formula  space group  case  functional  result
HfS2Se2Sn  P2/m  neutral vacant Se site (Va_Se), under +0.5% of biaxial strain in the (100) plane, 24-atom cell  r2SCAN+rVV10  density of states within about 0.4 eV of the Fermi energy 0.098 states/eV per atom
H4MgCdO4  C2/m  -  vdW-DF-C09  ΔHf -1.53 eV atom⁻¹